Calculated properties

(010)-oriented CoAuS2 surface (space group P2/c), 6.6 Å thin film | DFT-r2SCAN | electron work function: 4.97 eV
NbWSSe3 (space group Pmn21), sheet, 4 layers | DFT-r2SCAN (remark: doubtful) | electron work function: 5.67 eV
Ga2InAuLa, (100)-oriented film, ~9 Å thick ({100} of the parent tetragonal lattice), outermost Ga replaced by Tl | DFT-PBEsol | electron work function: 4.07 eV
(11-20)-oriented IrMgSrO6 surface (space group P312), 5.2 Å thin film | DFT-HSE06 | electron work function: 6.51 eV